Task: estimate the HSE result for a two-dimensional (2D) nanosheet of Sb4SeSTe4 (remark: doubtful: it includes the strain energy of another functional's geometry).
Answer: alloy formation energy referenced to the corresponding Sb2SeTe2 and Sb2STe2 sheets -0.781 meV per atom